DFT results

Crystal & Space group & System & Theory & C$_{Q}$(¹¹B) [MHz] & Voronoi spin population of the atom [electrons] \\
\hline
h-BN & P63/mmc & Si on B's site next to a vacancy of B, at the measured lattice, charge -1, spin 1/2, about C1 symmetry, nucleus: B with 3 N at 1.40 to 1.47 Å, 1.4 Å from the atom with the most spin & r2SCAN on HSE06 geometries & 3.59 & -0.005 \\